* Tl2PbSe3 (I4/mmm): DFT (PBEsol) logarithmic average phonon frequency ω$_{log}$ 7.1 meV, London magnetic penetration depth of the defect-free crystal 59 nm, clean-limit coherence length 134 nm, superconducting gap anisotropy on the Fermi surface 81 %, λ$_{ep}$⟨(ħω)²⟩ 68 meV²